Calculated properties

ordered Sn$_{0.5}$Si$_{0.5}$O$_2$ in Cmmm, orthorhombic; LDA; theoretical direct band gap 1.961 eV